ωB97M-V//r2SCAN+rVV10 gives the ligand transfer F* + AlCl(CH3)2 → CH3* + AlFCl(CH3), which hands CH3 to a top Sc atom (originally bonded to 5 F; already with 2 CH3 in place of as many F) on ScF3(100) at its fivefold site (1.62 nm² cell) (remark: r2SCAN+rVV10 missed its lab check on barriers; a lower path may exist; other bonds change too; the product has a lower form) an overall barrier (largest rise from any state to a later one, desorption included) of 3.84 eV. DFT-HSE06 predicts that a calcium–vacancy defect pair (Ca(Zr)–Va(O)) in m-ZrO2 (charge +1, spin 1/2, on the O site with 3 Zr at a mean 2.09 Å, about C1 symmetry, nucleus: O with 3 Zr at 2.03 to 2.17 Å, 2.96 Å from the atom with the most spin) (remark: this charge is never the stable one) has a principal ¹⁷O hyperfine value (smallest in size) of 0.54 MHz, a principal ¹⁷O hyperfine value (middle in size) of 0.91 MHz, a principal ¹⁷O hyperfine value (largest in size) of -10.2 MHz and a core-polarization part of the isotropic ¹⁷O hyperfine coupling of 2.96 MHz.